[r2SCAN] wurtzite ZnO [P63mc], As replacing Zn, charge +1, atom: As with 3 O at 1.84 Å, part of the defect: Bader charge of As (ground state) = 1.68 e
[r2SCAN with semicore states] amorphous In-Zn mixed oxide with a molar In-to-Zn ratio of 1:5, Zn atom (bonded to 4 O at 1.92 to 2.04 Å), pristine, quenched model 1 (remark: such values missed their lab check; a learned potential made the glass): quadrupole coupling C_Q of ⁶⁷Zn = -20.8 MHz
[DD-r2SCAN] monoclinic HfO2 [P21/c], Au replacing Hf, net spin moment: 1 μB for charge 0, 0 μB for charge -1 (remark: one charge is never the lowest (negative U); the host also self-traps holes; such values missed their lab check): vertical emission energy if radiative (hole capture at charge -1) = 0.32 eV, vertical photoionization energy (hole release from charge 0) = 3.12 eV
[TASK] O vacancy near the interface of monoclinic-phase HfO2(001) on an amorphous SiO2 layer, 3.5 Å into monoclinic HfO2 from interface 2, site bonded to 3 Hf (remark: one site in one model; the same calculation in HSE06 missed its lab check): transition level above valence band of monoclinic HfO2 (0/-1) = 5.02 eV, transition level above valence band of monoclinic HfO2 (-1/-2) = 5.14 eV